At the r²SCAN+rVV10 level, rhombohedral B6P(01-12) covered by tetragonal NbAs(101) shows a shortest nearest-neighbour distance across the interface of 2.05 Å and a dipole-induced potential shift at the interface of 0.0375 eV. At the r²SCAN+rVV10 level, Fm-3m Cu(111) on P63/mmc WSe2(0001) shows a shortest nearest-neighbour distance across the interface of 2.58 Å and a dipole-induced potential shift at the interface of 0.761 eV. According to r²SCAN+rVV10, monoclinic NbAs2(001) covered by tetragonal Sn(100), lattice match 4 has a shortest nearest-neighbour distance across the interface of 2.82 Å and a work function of Sn minus that of NbAs2 of 0.0875 eV. At the r²SCAN+rVV10 level, cubic Si(100) covered by rhombohedral Cs2O(10-14), lattice match 2 shows a shortest nearest-neighbour distance across the interface of 1.57 Å and a dipole-induced potential shift at the interface of -2.66 eV. At the r²SCAN+rVV10 level, cubic GaAs(100) covered by ReO3-type ScF3(100), lattice match 2 shows a shortest nearest-neighbour distance across the interface of 1.94 Å and a dipole-induced potential shift at the interface of 0.639 eV. According to r²SCAN+rVV10, monoclinic Te2O5(001) covered by 3C-Ag(110), lattice match 3 has a shortest nearest-neighbour distance across the interface of 2.25 Å and a dipole-induced potential shift at the interface of -0.942 eV. According to r²SCAN+rVV10, rhombohedral MoS2(0001) covered by Cu3Au-type HfIr3(111) has a shortest nearest-neighbour distance across the interface of 2.32 Å and a dipole-induced potential shift at the interface of 0.168 eV. According to r²SCAN+rVV10, h-YInO3(10-10) covered by face-centered cubic Pt(100) has a shortest nearest-neighbour distance across the interface of 2.05 Å and a dipole-induced potential shift at the interface of 1.84 eV.